Computed values

* intermetallic Sr4Mg3 (space group P6/mmm, No. 191), neutral O_i, Mg-rich case, periodic cell with 42 atoms: MACE-MPA-0 (machine-learned potential) formation energy E_f -5.57 eV
* YFeF6 (yttrium iron fluoride) (space group Fm-3m, No. 225), (1 1 0)-oriented surface, 8.7 Å thick: r2SCAN magnetic moment per atom 0.61 μB per atom